First-principles data

1. MoTaS₃Te in P3m1, no. 156: DFT-LDA (remark: doubtful) D(E) averaged from about 0.4 eV below to about 0.4 eV above EF 0.383 states/eV per atom